DFT results

r2SCAN meta-GGA gives Si0.4Sr0.4B0.2Ox glass (remark: a learned potential made the glass) a static relative permittivity ε_r of 7.734.
r²SCAN+rVV10 predicts that In0.45Sn0.24Ga0.21Ge0.1Ox glass (remark: a learned potential made the glass) has a ρ of 6.316 g/cc, a tensile modulus of 107.165 GPa, an average cation coordination number of 5.455, an average bond length of 2.059 Å and a formation energy E_f of -1.821 eV/atom.
r²SCAN+rVV10 gives amorphous Hf oxynitride with 43% N (remark: a learned potential made the glass) an electronic dielectric constant of 5.79 and a total static dielectric constant of 26.1.
r²SCAN+rVV10 predicts that Si0.66Al0.14Ti0.12B0.08Ox glass (remark: a learned potential made the glass) has a ρ of 2.480 g/cc, a tensile modulus of 69.767 GPa, an average cation coordination number of 4.014, an average bond length of 1.655 Å and a formation energy E_f of -2.971 eV/atom.